Compound, Space group, Method, Remark, La3NbO7–Y3NbO7 mixing energy (Cmcm endmembers as reference) [meV per atom]
La2YNbO7, "Ama2, No. 40", rSCAN, doubtful: it includes the strain energy of another functional's geometry, -14.26